With r2SCAN+D3(BJ), we obtain for the Ba-Mg-Cu compound BaMgCu2 (R3m) a volume of 24.8 Å³/atom.
Calculations on the francium rubidium silver phosphide FrRb2Ag3P2 (R-3m) with hybrid DFT (HSE06) yield a theoretical smallest direct gap of 2.010 eV.
Calculations on the tin silicide SnSi7 (I-42m) (at 2 gigapascals) with DFT-PBEsol yield a volume of 21.1 Å³/atom.
With DFT-PBEsol, we obtain for the tin lead silicide Sn2PbSi5 (P-42m) (uniaxial strain ∥ [001]: -0.75%) a density of states within about 0.2 eV of the Fermi level of 0.025 states/eV per atom, an energy relative to the unstrained cell of 0.318 meV/atom and a uniaxial stress, positive in tension of -0.527 GPa.
With hybrid DFT (HSE06), we obtain for the tantalum niobium nitride TaNbN2 (Pmc21) a theoretical band gap of 0.00 eV.
With SCAN, we obtain for InAlSb2 (P3m1) (+4.5% biaxial strain in the (11-20) plane) a volume of 34.0 Å³/atom.
Calculations on the Ir-Pt compound IrPt3 (P4/mmm) with DFT (r2SCAN) yield a mean Fermi velocity of 3.477 10⁵ m/s, a shear modulus (Hill average) of 85.17 GPa, a Young's modulus (Hill average) of 233.0 GPa, an elastic constant C11 of 394.5 GPa, an elastic constant C12 of 236.4 GPa and an elastic constant C13 of 252.2 GPa.
Calculations on the Ru-Pt-Ni-Al compound RuPtNiAl3 (P4mm) with DFT-PBEsol yield an energy of formation of -0.80 eV/atom.
With PET-OMat-S (machine-learned potential), we obtain for PbGeSi3 (R3m) a volume of 24.9 Å³/atom.
With DFT-PBEsol, we obtain for the indium gallium phosphide InGa4P5 (R3m) an energy of formation of -0.35 eV/atom.
As measured, NbC (Fm-3m) has a resistivity of 35 μΩ cm (298 K). With DFT (r2SCAN), we obtain for rock-salt niobium monocarbide (Fm-3m) (remark: doubtful) a phonon-limited resistivity at 300 K of 24.3 μΩ cm.
With hybrid DFT (HSE06), we obtain for Ra4TeSeF4 (Cmmm) an energy of formation of -3.13 eV/atom.